First-principles data

crystal & space group & method & remark & formation energy per atom [eV atom⁻¹] \\
\hline
rhombohedral PbSiCSn & R3m & rev-vdW-DF2 & - & 0.44 \\
monoclinic Pt$_{3}$Se$_{2}$Te$_{4}$ & Cm & MACE-MPA-0 (machine-learned potential) & doubtful: it includes the strain energy of another functional's geometry & -0.40 \\